- BaS2 [C2/c]: AFQMC on cohesion (with the RPA's size correction) cohesive energy by AFQMC 4.31 eV per atom, share of the cohesive energy that comes from correlation 36 %
- Li2SrCaN2 [P-4m2]: AFQMC on cohesion (with the RPA's size correction) cohesive energy by AFQMC 3.38 eV per atom, share of the cohesive energy that comes from correlation 51 %
- CsBH4 [F-43m]: AFQMC on cohesion (with the RPA's size correction) cohesive energy by AFQMC 3.16 eV per atom, share of the cohesive energy that comes from correlation 22 %
- LiB2O2N [I-4m2]: AFQMC on cohesion (with the RPA's size correction) cohesive energy by AFQMC 6.07 eV per atom, share of the cohesive energy that comes from correlation 30 %
- rock-salt PbTe [Fm-3m]: AFQMC on cohesion (with the RPA's size correction) cohesive energy by AFQMC 3.26 eV per atom, share of the cohesive energy that comes from correlation 59 %; vs measured: cohesive energy 465 kJ/mol (heats of formation)
- CsRbO [P21/m]: AFQMC on cohesion (with the RPA's size correction) cohesive energy by AFQMC 2.51 eV per atom, share of the cohesive energy that comes from correlation 66 %
- AgZnF5 [P-1]: AFQMC on cohesion (with the RPA's size correction) cohesive energy by AFQMC 2.83 eV per atom, share of the cohesive energy that comes from correlation 47 %
- BeO [P42/mnm]: AFQMC on cohesion (with the RPA's size correction) cohesive energy by AFQMC 6.18 eV per atom, share of the cohesive energy that comes from correlation 24 %; vs measured: BeO (P63mc): cohesive energy 6.07 eV per atom (atomization enthalpy at 298 K, from measured heats, thermochemical cycle)
- vacancy-ordered double perovskite Cs2TeBr6 [Fm-3m]: AFQMC on cohesion (with the RPA's size correction) cohesive energy by AFQMC 2.62 eV per atom, share of the cohesive energy that comes from correlation 50 %
- vacancy-ordered double perovskite Rb2TeBr6: AFQMC on cohesion (with the RPA's size correction) cohesive energy by AFQMC 2.56 eV per atom, share of the cohesive energy that comes from correlation 50 %
- cristobalite-like BPO4: AFQMC on cohesion (with the RPA's size correction) cohesive energy by AFQMC 5.94 eV per atom, share of the cohesive energy that comes from correlation 33 %
- CaBeO2 [P3121]: AFQMC on cohesion (with the RPA's size correction) cohesive energy by AFQMC 5.80 eV per atom, share of the cohesive energy that comes from correlation 28 %